| Crystal | Space group | System | Method | Result |
|---|---|---|---|---|
| C7H4BrNO | P21 | at 1 GPa | HSE06+D3 | longest C–X distance (X = first-shell neighbor) 1.430 Å; volume change -7.700 % |
| C4H5BrN2O | P-1 | - | HSE06+D3 | longest C–X distance (X = first-shell neighbor) 1.472 Å |
| Sn4SiCGe4 | P1 | under an applied pressure of 2 GPa | r2SCAN | longest C–X distance (X = first-shell neighbor) 1.887 Å; volume change -2.622 % |
| C34H20F4O2 | P-1 | under an applied pressure of 1.5 GPa | r²SCAN+D3(BJ) | longest C–X distance (X = first-shell neighbor) 1.452 Å; volume change -8.078 % |
| C6H4S4 | P21/c | under an applied pressure of 4.5 GPa | r²SCAN+D3(BJ) | longest C–X distance (X = first-shell neighbor) 1.346 Å; volume change -16.86 % |
| C12H4F4Cl2O2 | P-1 | under an applied pressure of 1 GPa | r²SCAN+D3(BJ) | longest C–X distance (X = first-shell neighbor) 1.387 Å; volume change -7.092 % |
| C6H4BrNO3 | P21/c | under an applied pressure of 2 GPa | HSE06+D3 | longest C–X distance (X = first-shell neighbor) 1.402 Å; volume change -12.43 % |
| C24H16S2 | P21/c | under an applied pressure of 0.5 GPa | HSE06+D3 | longest C–X distance (X = first-shell neighbor) 1.495 Å; volume change -4.063 % |
| CTe2 | Pbcn | -0.8% biaxial strain in the (001) plane | HSE06+D3 | longest C–X distance (X = first-shell neighbor) 1.895 Å; out-of-plane strain ε_⊥ for the (001) orientation 0.569 % |
| C4H3N3 | Pc | at 1.5 GPa | r²SCAN+D3(BJ) | longest C–X distance (X = first-shell neighbor) 1.402 Å; volume change -8.769 % |
| C4H8N10O8 | P-1 | +0.8% biaxial strain in the (010) plane | r²SCAN+D3(BJ) | longest C–X distance (X = first-shell neighbor) 1.444 Å; out-of-plane strain ε_⊥ for the (010) orientation -0.709 % |
| C2H7N3O2 | P-1 | - | HSE06+D3 | longest C–X distance (X = first-shell neighbor) 1.095 Å |